Within r2SCAN, N on Si's site near the interface of SiO2 on Si(001) (1.5 Å into the Si from interface 2, at a site bonded to 2 O + 2 Si, Fermi level at the VBM of Si, against N2 molecules and Si) (remark: one site in one model; not checked against measurements) is found to have an E^f (q = -2) of 5.75 eV. An ordered monolayer of the amine C4H11N (R-NH2 → RNH2*, R = butyl) on bare wurtzite ZnO(10-10) (3.98 molecules per nm², 2 per cell) was studied in r²SCAN+rVV10 on rev-vdW-DF2 geometries (remark: not checked against measurements), where its per-molecule reaction energy ΔE_r (from the uncoated surface and gaseous reactant, ΔE_r < 0 favorable) equals -1.74 eV. The reaction Si-H* + TaCl5 → Si-Cl* + TaHCl4 (ligand's swap with surface hydrogen) on 2×1-reconstructed Si(100) surface with each dimer atom capped by a single hydrogen atom (simulation cell of area 1.18 nm²) was studied in transition-state theory on rev-vdW-DF2//r²SCAN+rVV10 (remark: not checked against measurements), where its log10(r/s⁻¹) per free site from the gas at 1 Torr and 100 °C equals -3.1, its log10(r/s⁻¹) per free site from the gas at 1 Torr and 200 °C equals -2.4, its log10(r/s⁻¹) per free site from the gas at 1 Torr and 300 °C equals -1.9, its log10(r/s⁻¹) per free site from the gas at 1 Torr and 400 °C equals -1.6, its decadic logarithm of the unimolecular rate constant (s⁻¹) for reaction of the adsorbed complex at 100 °C equals -0.6 and its decadic logarithm of the unimolecular rate constant (s⁻¹) for reaction of the adsorbed complex at 200 °C equals 2.1. An H atom (neighbours In at 1.71 Å (which has 3 O); nearest O at 2.25 and 2.52 Å) at interstitial H (charge -1; as H on metal; nearest metals In at 1.7 Å, In at 2.5 Å, In at 3.1 Å, In at 3.3 Å and In at 3.4 Å) in amorphous In-Zn-O with In:Zn = 5:1 was studied in LAK on r²SCAN geometries (remark: such values missed their lab check, which had only other elements; a learned potential made the glass; usually not the lowest form at this charge; includes a lasting rearrangement of the glass), where its electric quadrupole coupling constant C_Q of the ²H nucleus equals 0.075 MHz and its EFG asymmetry parameter η equals 0.04. The reaction Zn-O + HBr → Zn-Br + H-O of one molecule with one Zn-O bond in InGaZnO₄ glass (at one 1.97 Å bond picked for a low product, with the attacked Zn bonded to 4 O, and the leaving O to 2 Zn and 2 In at angles of 84°, 113° and 166° to the bond) was studied in PBE0-D3(BJ) on r²SCAN+rVV10 geometries (remark: the same calculation in r2SCAN+rVV10 missed its lab check on reaction energies; a learned potential made the glass; other bonds change too; the search is unsure in glasses with a metal; the molecule falls apart with no barrier; the attacked bond doesn't fully break), where its energy of the product minus that of the free molecule plus the empty glass equals -1.07 eV. Within DD-PBE0 on HSE06 geometries, B on the Si site complexed with N on the O site in HfO₄Si (No. 141) (charge -1, spin 1/2, about Cs symmetry, nucleus: O with 1 Si at 1.62 Å and 2 Hf at 2.11 to 2.25 Å, 2.86 Å from the atom with the most spin, mean of 2 alike) (remark: the sign means little, as η is near 1) is found to have a ¹⁷O NQCC of -2.96 MHz. A Ga atom (with a share of the trapped electrons; neighbours O at 1.85, 1.87 and 1.89 Å; nearest metal Ga at 2.46 Å; 1.64 Å from the defect) at an O vacancy with one H 2.2 Å away (charge -1; as H on metal; the missing O was bonded to 2 Ga and 2 Zn; the metals nearest to the vacant site are Ga at 1.4 Å, Ga at 1.6 Å, Zn at 2.1 Å, Zn at 2.6 Å and Zn at 2.7 Å) in amorphous Ga-Zn-O with Ga:Zn = 1:1 was studied in r2SCAN (remark: a learned potential made the glass; metals trap two of the electrons), where its defect-induced increase in the s-electron population of the atom's sphere equals 0.08. Within r2SCAN, an O atom (bonded to 3 Ga; 3.02 Å from the defect) at interstitial H (charge -1; as H on metal; nearest metals Ga at 1.5 Å, Ga at 2.5 Å, Ga at 2.8 Å, Ga at 2.9 Å and Ga at 2.9 Å) in amorphous Ga-Zn-O with Ga:Zn = 5:1 (remark: not checked against measurements; a learned potential made the glass; usually not the lowest form at this charge; includes a lasting rearrangement of the glass; without the cell's charged background, about 0.2 eV higher per unit of positive charge; with the core hole its sign may differ) is found to have an initial-state oxygen 1s core-electron binding energy minus its mean value in the film without defects of 0.63 eV and an initial-state chemical shift of the O 1s XPS binding energy from the same atom's defect-free value of -0.06 eV. SiH(CH₃)₃* → SiH(CH₃)₂* + CH₃* on Pt(111) was studied in r²SCAN+rVV10//rev-vdW-DF2 (remark: the same calculation in rev-vdW-DF2 missed its lab check; it probably has a faster way to split), where its forward barrier E_a,fwd, referenced to the adsorbed reactant equals 0.90 eV and its E_a,app (from the gas-phase reactant) equals 0.25 eV. Within PBEsol, hydrogen at the Σ19 (331)[1-10] symmetric tilt grain boundary in face-centered cubic copper (areal solute density 1/1.11 nm⁻²) (remark: the same calculation in r2SCAN missed its lab check) is found to have a segregation energy at the most stable site, relative to an interstitial site in bulk Cu (negative = favorable segregation) of -0.23 eV. Within PBEsol ΔSCF on r²SCAN+rVV10 geometries, a surface Rh atom (bonded to 9 Rh, and to O of the adsorbate; 0.1 Å above the adsorbate-free surface's top heavy atom) beside reacted MoOCl4 (split into Cl2MoO (on Rh) and 2 × Cl (on Rh)) on adsorbate-free Rh (111) facet (surface coverage 1.01 nm⁻²) (remark: its lab check passed, but had no case like this; other products may be lower) is found to have a binding energy of the Rh 3d5/2 photoemission line (zero at the Fermi level, calibrated using one measured line) of 307.09 eV and a XPS chemical shift of Rh 3d5/2 from the substrate component of -0.13 eV. Within r2SCAN, S on the O site complexed with H in an interstitial position in β-Ga₂O₃ (No. 12) (O site with 3 Ga ligands, mean bond length 1.91 Å, net spin moment 0 μB when the charge is +3 and 1 μB when it is +2) (remark: one charge is never the lowest (negative U); the pair isn't bound at some charges; one vibration describes it poorly; the host also self-traps holes; from an extrapolated curve; such barriers missed their lab check, and real ones can be far lower) is found to have a hole capture barrier from Marcus theory (initial charge state +2) of 0.27 eV. Within rev-vdW-DF2, the band of the O-H stretch of hydrogen-bonded OH bonded to three Hf (one mode per cell) at the reacting site after the step O-H* + O-MoO2Cl* → (O)2MoO2* + HCl (earlier: MoO2Cl2 binds at O-H and loses Cl as HCl) on HfO₂(-111) (monoclinic, hydroxylated, terminal OH 2.3/nm², bridging OH 2.3/nm²) (simulation cell of 1.3 nm²) (remark: such values missed their lab check in r2SCAN+rVV10; other bonds also changed, which the equation doesn't show; the product may have lower forms) is found to have a harmonic vibrational wavenumber ν̃ of 3476 1/cm. Within RPBE//r²SCAN+rVV10, the reaction Si* + 2 GaCl3(g) → [2 Ga in Si's place, with 2 Cl adsorbed]* + SiCl4(g) at a top Si atom (originally bonded to 4 O) on a-SiO₂ carrying 1.4 free OH nm⁻² (cell area 1.45 nm²) (remark: not checked against measurements; a state may be metastable; another Si also takes a fifth neighbour, which the equation doesn't show; one patch of a glass that a learned potential made; the site is in a strained three-membered ring; the surface is metastable, as it has a lower form) is found to have a ΔE_rxn of the conversion of 0.94 eV. The reaction Zr(HCOO)4* → Zr(HCOO)4(g) at the added Zr atom (originally bonded to 6 F) on (100) surface of β-ZrF₄ with one ZrF₄ unit added (cell area 1.54 nm²) was studied in RPBE//r²SCAN+rVV10 (remark: not checked against measurements), where its E_des(etch product) equals 0.39 eV. Ni in an interstitial position in α-As₂Te₃ was studied in DD-RSH-CAM (remark: a lower state may be missing; spin-orbit coupling matters here, and is left out; a less sure level; may be too deep; less sure for a partly filled d or f shell; a charge may not be stable; this method missed its lab check), where its (1+/0) CTL below the CBM equals 0.26 eV.